Simulation summary

Within HSE12s, TaVPt6 [Cmmm] (+2.4% biaxial strain in the (001) plane, other dimensions held) is found to have a computed energy band gap of 0.00 eV.
orthorhombic LaAlS₂ [Pmn2₁] was studied in HSE06, where its computed energy band gap equals 1.79 eV.
rhombohedral ZnAl₄As₄Se [R3m] was studied in HSE06, where its computed energy band gap equals 2.14 eV.
rhombohedral YSc₂ [R3̄m] was studied in HSE06, where its computed energy band gap equals 0.00 eV.